DFT results

transition-state theory on r2SCAN+rVV10 predicts that the reaction Mo(C6H6)2 → Mo(C6H6)* + C6H6* at a full inhibitor layer of acetic acid (bound by AcOH → C2H3O2* + ½ H2; 7.4 per nm²), less one molecule per cell, on bare W(110) (1.48 nm² cell, gas at 10 Pa) (remark: not checked against measurements; a lower path may exist; a surface atom is drawn up, over an unknown barrier; from a constrained structure, not a true saddle; the inhibitors move aside, over an unknown barrier; with estimated vibrations) has a lg(A/s⁻¹) for the forward reaction of the adsorbed reactant, T = 250 °C of 11.0 and a log10 of the forward rate constant from the adsorbed state (s⁻¹) at 250 °C of -72.1. r²SCAN predicts that an O atom (bonded to 1 In, 1 Ga and 1 Zn; 3.79 Å from the defect) at an O vacancy (charge 0; the missing O was bonded to 1 In and 3 Zn; nearest metals In at 1.7 Å, Zn at 2.0 Å, Zn at 2.3 Å, Zn at 2.5 Å and Zn at 3.4 Å) in amorphous In-Ga-Zn oxide (In:Ga:Zn = 3:1:2) (remark: such values missed their lab check; a learned potential made the glass; it may ionize in a larger cell) has a ¹⁷O quadrupole coupling constant (C_Q) of 4.88 MHz and a quadrupolar asymmetry parameter η_Q of 0.31. HSE06 gives (2H)_O in low-density a-InGaZnO4 (density 5.24 g/cm³) (Fermi level at E_c, μ referenced to ½E[O2] and ½E[H2]) (remark: a learned potential made the glass; not checked against measurements) a standard deviation of the site-dependent formation energy for the charge state q = +2 of 0.25 eV and a standard deviation of the site-dependent formation energy for the charge state q = 0 of 0.30 eV. HSE06 predicts that interstitial Au in β-silicon nitride (remark: a lower state may be missing; spin-orbit coupling matters here, and is left out; less sure for a partly filled d or f shell; a charge may not be stable; the host's gap may be too narrow; this method missed its lab check) has a (0/+) CTL above the VBM of 3.30 eV, a donor ionization energy (0/+) of 2.47 eV, an acceptor ionization energy (-/0) of 3.44 eV and a (-/0) CTL below the CBM of 2.32 eV.